amorphous Si36H27C22N15 at 2.578 g/cm³ was studied in r2SCAN+rVV10 (remark: a learned potential made the glass), where its elastic modulus equals 200 GPa, its mean bond length equals 1.838 Å, its energy of formation equals -0.268 eV per atom and its pressure equals 1.6 GPa.